DFT results

compound	symmetry	system	functional	lowest zone-center optical phonon frequency (negative if imaginary) [cm-1]
AlB2-type zirconium boride	-	[11-20], [1-100] shear strain component = +2.25%	HSE12+SOC	465.5
P4Se4Br3Cl	Cm, monoclinic	-	rVV10	23.24
YHBr2	P63/mmc, hexagonal	(0001) biaxial strain, ε = -2.4%	rVV10	19.42
Ga3Al2As4Sb	Imm2, orthorhombic	-	GFN1-xTB (tight binding)	10.86
Mo2Fe	P-3m1	at 2.5 GPa	SevenNet-l3i5 (machine-learned potential)	93.36
Pb2CdSn3Te6	C2/m	-	PET-MAD-S 1.6 (machine-learned potential)	-25.64
VAgSi2	P4/mmm	-	DFT-HSE06	-73.96
CaGaAsO	P63mc, hexagonal	-	DFT-r2SCAN	57.00